Within r²SCAN+D3(BJ)-ATM, a 2D slab of NbMoSe4 is found to have a work function of 5.63 eV. the Ca4AuZn(110) surface in P4/mmm (10.3 Å thick) was studied in HSE, where its work function equals 2.94 eV. Within BEEF-vdW, the MnCu2Ga(110) surface in Fm-3m (8.3 Å thick) is found to have a work function of 4.64 eV. the SrMgGe(100) surface in Pnma (11.6 Å thick) was studied in r²SCAN, where its work function equals 4.21 eV. Within r²SCAN, the (010) surface of HfTi2N2 in Immm (6.1 Å film) is found to have a work function of 2.95 eV. Within optB88-vdW, the (010) surface of CrFe2Rh3 in Cmmm (11.2 Å film) (remark: doubtful) is found to have a work function of 4.71 eV. A film with its surfaces parallel to the (100) planes of VRh2 (thickness ≈ 10 Å, Ni substituted for the outermost Rh) was studied in HSE (remark: doubtful: this k-mesh is coarse for a metal), where its work function equals 4.39 eV. Within GGA-PBEsol, the MgSc2Ni(110) surface in P4/mmm (6.8 Å thick) is found to have a work function of 3.43 eV.